Calculated properties

When NbMoN2 (P-3m1) (+2% biaxial strain in the (0001) plane) is calculated with r²SCAN, the volume per atom is 10.7 Å³/atom.